{"formula": "CaNi5Si3", "sg": "#63", "case": "(001) surface", "xc": "r2SCAN", "remark": "on (001), with the saddle 0.26 eV below the gas", "CO dissociation barrier starting from the gas-phase molecule at the r2SCAN level [eV]": 0.00}